Compound  Case  Functional  Remark  Thermochemical threshold energy at 0 K [eV]
gas-phase DEA channel ZrCl3(NC4H8) + e⁻ → ZrCl3⁻ + NC4H8  ligand: pyrrolidino  r2SCAN-D4//ωB97X-D3(BJ)  not checked against measurements; a ground state's spin is unsure  2.36
gas-phase ion-pair dissociation e⁻ + CClBrI2 → CBrI2⁺ + Cl⁻ + e⁻  -  r2SCAN-D4//ωB97X-D3(BJ)  not checked against measurements  6.61
gas-phase dissociative ionization e⁻ + SiH3(Me-amd) → SiH3 + Me-amd⁺ (rearranged) + 2 e⁻  Me-amd: N,N'-dimethylacetamidinato  B2GP-PLYP-D3(BJ)//ωB97X-D3(BJ)  not checked against measurements  12.08
dissociative attachment (e + Hf(NCO) → NCO⁻ + Hf, gas phase)  -  r2SCAN-D4//ωB97X-D3(BJ)  not checked against measurements; an atom's spin-orbit lowering may be too small  1.87
gas-phase dissociative electron attachment e⁻ + RhCp(CO) → RhCp⁻ + CO  -  CCSD(T)//ωB97X-D3(BJ)  not checked against measurements; some of this molecule's thresholds have a large triples correction; a ground state's spin is unsure  1.29
gas-phase dissociative electron attachment e⁻ + GaMe2(OSiMe3) → GaMe(OSiMe3)⁻ + CH3  -  B2GP-PLYP-D3(BJ)//ωB97X-D3(BJ)  not checked against measurements  1.59
gas-phase dissociative electron attachment e⁻ + AlH2(nPr) → AlH(nPr) + H⁻  -  B2GP-PLYP-D3(BJ)//ωB97X-D3(BJ)  not checked against measurements  2.99
dissociative attachment process e + MnOF → O⁻ + MnF in the gas phase  -  r2SCAN-D4//ωB97X-D3(BJ)  not checked against measurements  2.79
the gas-phase dissociative ionization e⁻ + GaH3(CO) → GaH2(CO) + H⁺ + 2 e⁻  -  ωB97M-V//ωB97X-D3(BJ)  not checked against measurements  16.72
the gas-phase dissociative ionization e⁻ + ZrF4(NCMe) → ZrF3(NCMe) + F⁺ + 2 e⁻  NCMe: acetonitrile  B2GP-PLYP-D3(BJ)//ωB97X-D3(BJ)  not checked against measurements  24.11
the gas-phase dissociative electron attachment e⁻ + SiF3(OtBu) → SiF2(OtBu)⁻ + F  -  B2GP-PLYP-D3(BJ)//ωB97X-D3(BJ)  not checked against measurements  5.12
the gas-phase dissociative electron attachment e⁻ + VOBr → VBr⁻ + O  -  B2GP-PLYP-D3(BJ)//ωB97X-D3(BJ)  not checked against measurements; a ground state's spin is unsure  5.50
gas-phase ion-pair dissociation e⁻ + NFCl2 → NFCl⁺ + Cl⁻ + e⁻  -  CCSD(T)//ωB97X-D3(BJ)  not checked against measurements  8.63
the gas-phase dissociative ionization e⁻ + In(AsH3) → In⁺ + AsH3 + 2 e⁻  -  B2GP-PLYP-D3(BJ)//ωB97X-D3(BJ)  not checked against measurements  5.85
gas-phase dissociative ionization e⁻ + nHexNH2 → CH3CH2CH2CH2CH2CH2 + NH2⁺ + 2 e⁻  parent molecule: hexylamine  PBE0-D3(BJ)//ωB97X-D3(BJ)  -  14.61
appearance of F⁺ from gaseous MoH2F2 under electron impact (co-products: MoH2F + 2 e⁻)  -  ωB97M-V//ωB97X-D3(BJ)  not checked against measurements; a ground state's spin is unsure  22.79
appearance of H⁺ from gaseous IrH(PF3)4 under electron impact (co-products: Ir(PF3)4 + 2 e⁻)  -  B2GP-PLYP-D3(BJ)//ωB97X-D3(BJ)  not checked against measurements  17.10
the gas-phase dissociative electron attachment e⁻ + AsHF → AsH + F⁻  -  B2GP-PLYP-D3(BJ)//ωB97X-D3(BJ)  not checked against measurements  0.84
electron-induced cleavage of a free FeF(CO)2 molecule into neutral FeF(CO), the CO⁺ fragment ion and 2 outgoing electrons  -  ωB97M-V//ωB97X-D3(BJ)  not checked against measurements; a ground state's spin is unsure  14.95
MoOCl⁻ formation by electron attachment to gas-phase MoOClI with loss of a neutral iodine atom  -  ωB97M-V//ωB97X-D3(BJ)  not checked against measurements; a ground state's spin is unsure  1.46
gas-phase ion-pair dissociation e⁻ + PFCl2 → PCl2⁺ + F⁻ + e⁻  -  B2GP-PLYP-D3(BJ)//ωB97X-D3(BJ)  not checked against measurements  10.16
gas-phase dissociative electron attachment e⁻ + ZrCl2(NMe2) → ZrCl(NMe2) + Cl⁻  -  CCSD(T)//ωB97X-D3(BJ)  not checked against measurements; a ground state's spin is unsure  1.97
dissociative attachment process e + MoO2Cl2(OH2) → O⁻ + MoOCl2(OH2) in the gas phase  -  ωB97M-V//ωB97X-D3(BJ)  not checked against measurements  3.84
the gas-phase dissociative ionization e⁻ + TaH2Cl3 → TaHCl3 + H⁺ + 2 e⁻  -  CCSD(T)//ωB97X-D3(BJ)  not checked against measurements  16.18